Calculated properties

r²SCAN+rVV10 run on clean GaAs(001) with the β2(2×4) reconstruction, reaction AsH3(g) → AsH2* + H* (dissociative adsorption; AsH2 goes to the Ga atom and H to the As atom) at a threefold atom at the trench's edge and the dimer atom that it bears (bare Ga and bare As), lateral cell area of 2.55 nm² (remark: not checked against measurements) finished: adsorption energy before reaction, E(adsorbed) − E(separated) = -0.68 eV, energy change on going from the separated reactants to the product = -0.96 eV
rev-vdW-DF2 run on breakdown of Al(CH3)F2 already adsorbed on molybdenum (321) into AlF2* and CH3* (remark: this method puts whole depositions too far uphill) finished: ΔEr (each adsorbed species calculated separately) = -0.52 eV
ωB97M-V//ωB97X-D3(BJ) run on gaseous ReOF, name: fluorooxorhenium finished: ΔE_relax (cation, neutral geometry → cation geometry) = -0.06 eV, change in anion energy upon geometry optimization from the neutral structure = -0.28 eV
HSE06 + Boltzmann transport with a constant mean free path run on YIr2Si2 in P4/nmm, r²SCAN geometry (remark: the same calculation in r2SCAN missed its lab check; so anisotropic that a polycrystal's value can lie far from the mean) finished: weak-field ordinary Hall coefficient at 295 K with the magnetic field along the a axis = 2.78 ×10⁻¹⁰ m³/C, ordinary Hall coefficient R0 in the low-field limit (T = 295 K, H ∥ c, negative for electrons) = -0.412 ×10⁻¹⁰ m³/C, orientation-averaged normal Hall coefficient at 295 K (low field, negative for n-type conduction) = 1.71 ×10⁻¹⁰ m³/C
ωB97M-V/SMD//B3LYP-D4 with 12 explicit outer waters and a learned potential's vibrations run on the aqueous conversion of [Co(C4H4O5)(H2O)3] (octahedral, quartet, ligand bound by 1 alcohol OH and 2 carboxyl O, protonated at coordinated alcohol O) to [Co(C4H4O5)(H2O)5] (octahedral, quartet, ligand bound by 1 carboxyl O, protonated at alcohol O), balanced by liquid water; ligand, in any protonation state: L-malate (remark: not checked against measurements; unsure by about 10 kJ/mol) finished: standard Gibbs energy difference (products − reactants) at 25 °C = 7.0 kJ mol⁻¹
r²SCAN run on interstitial oxygen in amorphous indium gallium oxide (In:Ga = 1:1), site average (remark: a learned potential made the glass; not checked against measurements, and a related check on crystals missed; the RPA puts such levels lower in energy) finished: (0/-2) level's depth below the conduction band minimum = 0.82 eV
rev-vdW-DF2 run on reaction SiF* + H* → HF* + Si* on Co/Si-terminated CoSi(100) (remark: this method missed its lab check) finished: activation barrier with respect to the separately adsorbed reactants = 1.51 eV
r²SCAN ΔSCF on r²SCAN+rVV10 geometries run on non-crystalline InGaZnO4 carrying 6.9 OH per nm² of surface, surface O atom (bonded to Ga, and to Si of the adsorbate; 0.4 Å below the adsorbate-free surface's top heavy atom; one of 2 alike) beside the adsorbed product of the step O-H* + O-SiHCl2* → (O)2SiHCl* + HCl (earlier: SiHCl3 binds at O-H and loses Cl as HCl), adsorbed at a surface density of 0.86 × 10¹⁴ per cm² (remark: its lab check passed, but had no case like this; one small patch, and a learned potential made the glass; the surface is metastable, as it has a lower form; the product may have lower forms) finished: BE(O 1s) relative to E_vac of the surface prior to adsorption (single-line experimental calibration) = 535.99 eV, ΔBE(O 1s) vs. the substrate peak = 1.44 eV, initial-state term of ΔEB(O 1s) relative to the substrate line = 0.30 eV, ΔBE_final(O 1s) vs. substrate peak = 1.14 eV
DD-RSH-CAM run on cubic AlSb, La on the Al site (La_Al) finished: distance between La and its nearest neighbor Sb in the 0 charge state = 2.98 Å, distance of the La atom from the lattice site, charge 0 = 1.48 Å
HSE run on zincite (ZnO), Mg on the Zn site (Mg_Zn), lowest-energy configuration for each charge state (remark: not checked against measurements) finished: change in defect formation energy at -1.5% volumetric strain under hydrostatic deformation, charge state 0 = -4 meV, change in defect formation energy at +1.5% volumetric strain under hydrostatic deformation, charge state 0 = 3 meV, formation enthalpy change of the defect in charge state 0 with -2% equibiaxial strain in the (001) plane = 4 meV, formation enthalpy change of the defect in charge state 0 with +2% equibiaxial strain in the (001) plane = -7 meV, ΔEf (q = 0) at -1% strain under uniaxial stress along [100] = 1 meV, ΔEf (q = 0) at +1% strain under uniaxial stress along [100] = -1 meV
a collision-limit estimate on CCSD(T)//PBE0-D3(BJ) run on the gas-phase reaction InH2(tBu) → InH2 + tBu (remark: not checked against measurements) finished: log10 of an upper bound on the high-pressure rate constant in s⁻¹ at 200 °C = -6.4, log10 of an upper bound on the high-pressure rate constant in s⁻¹ at 300 °C = -2.1, log10 of an upper bound on the high-pressure rate constant in s⁻¹ at 400 °C = 0.9
transition-state theory on HSE06-D3(BJ)//r²SCAN+rVV10 run on H-passivated Si(100)-2×1 with each dimer atom bonded to one H, tricarbonyl(trimethylenemethane)ruthenium adsorbed on a full inhibitor layer of butylphosphonic acid (bound by BuPO3H2 + H* → PC4H10O3* + H2; 5.1 per nm²), less one molecule per cell,, slab cell with a surface area of 1.18 nm² (remark: not checked against measurements; with estimated vibrations) finished: log10 of the rate coefficient for molecular desorption in s⁻¹ at 150 °C = 12.4
r²SCAN+rVV10 run on polar Pca2₁ phase of ZrO2 with 6.25 cat.% Gd and compensating vacancies on 1.56% of O sites, ε_biax = 0%, (111) film, one Zr30Gd2O63 SQS, monodomain, axes: 1 long, 3 along P (P = 0 in fluorite) (remark: not checked against measurements) finished: effective d33 of a film clamped by its substrate, along the film normal = -1.12 pm/V
r²SCAN+rVV10 run on non-crystalline HfO2 with 6.7 surface OH groups per square nanometer, reaction O-H* + HfCp(NMe2)3 → O-Hf(C5H5)(NMe2)2* + HNMe2 (HfCp(NMe2)3 = (cyclopentadienyl)tris(dimethylamido)hafnium) at a full inhibitor layer of pivalic acid (bound by tBuCOOH + OH* → C5H9O2* + H2O; 3.3 per nm²), slab cell with a surface area of 1.19 nm² (remark: a surface atom is drawn up, over an unknown barrier; an unconfirmed saddle; one patch of a glass that a learned potential made) finished: H–N distance between the reacting atoms in the transition state = 1.55 Å, Hf–O distance between the reacting atoms in the transition state = 2.67 Å, O–H distance between the reacting atoms in the transition state = 1.05 Å, Hf–N distance between the reacting atoms in the transition state = 2.20 Å
r²SCAN (VASP) run on SiC in P63mc, Pb on Si's site at the triple Shockley stacking fault (5,3) on (0001), 4H polytype, Zhdanov numbers counted towards the Si face, charge 0 (remark: not checked against measurements) finished: segregation energy at the site closest to the fault plane (relative to the bulk hexagonal site, negative if bound) = 0.053 eV, minimum segregation energy near the stacking fault (bulk h-site reference, negative for binding) = -0.006 eV
B2GP-PLYP-D3(BJ)//ωB97X-D3(BJ) run on gas-phase dissociation WF5(NEt2) → WF5 + NEt2 (remark: not checked against measurements) finished: BDE at 0 K = 3.40 eV